First-principles data

compound; symmetry; system; experiment; theory; remark; result
MoPt4; I4/m; under biaxial strain of +1% in the (001) plane; -; DFT-r2SCAN; -; "unit-cell edge length a 6.299 Å; lattice constant c 3.862 Å; ρ_calc 18.99 g/cm^3; average nearest-neighbor distance 2.742 Å; distance from molybdenum to the closest atom in its first coordination shell 2.754 Å; distance from Mo to its farthest first-shell neighbor 2.820 Å"
Mo4ZnGaC2; P-6m2; -; -; r²SCAN+rVV10; -; density of states within about 0.2 eV of the Fermi energy 0.474 states/eV per atom
K2NaRhI4Br2; C2/m; -; -; MACE-MPA-0+D3(BJ) (machine-learned potential); -; heat of formation -1.28 eV per atom
ScS; P63/mmc; -; -; DFT (LDA); without LO-TO splitting; top zone-centre optical mode 326 cm⁻¹
Rh3PtAl4; Pmmm; at 1.5 gigapascals; -; DFT-HSE06; -; lowest optical phonon frequency at Γ (imaginary shown as negative) 98.55 cm⁻¹
K2BiOF5; I4mm; -; -; PBE0; -; average volume per atom 19.8 A^3/atom
ordered Mg0.5Cd0.5Y; P4mm; -; -; DFT-HSE06; -; theoretical band gap 0.00 eV
ordered Cd0.5Hg0.5S; P3m1; -; -; DFT-HSE06; -; average volume per atom 25.7 A^3/atom
Au3Ag; Pmm2; at 1.5 GPa; -; DFT-r2SCAN; -; "distance from Au to its farthest first-shell neighbor 2.924 Å; ΔV/V0 -1.061 %"
ordered AlP0.2As0.2Sb0.6; R3m; -; -; SevenNet-0 (machine-learned potential); -; average volume per atom 26.6 A^3/atom
Nb3MoCN2; Imm2; -; -; DFT-PBEsol; -; Debye temperature ΘD from the average sound velocity 654.9 K
SO2; Aea2; -; -; GW (G0W0@HSE06); -; theoretical smallest direct gap 7.637 eV
wurtzite ZnSe; -; under biaxial strain of -4.5% in the (10-10) plane; unstrained ZnSe (F-43m): static permittivity 9.2 (300 K); r²SCAN+D4; -; static dielectric constant ε0 8.8
MgLaY; I4mm; +3.38% [110]/[001] shear strain; -; DFT-PBEsol; without LO-TO splitting; top zone-centre optical mode 227 cm⁻¹
Fr2K3I2Br3; C2/m; -; -; DFT-HSE06; -; average volume per atom 47.6 A^3/atom
WTiRu6; P-6m2; -; -; DFT-HSE06; -; heat of formation -0.16 eV per atom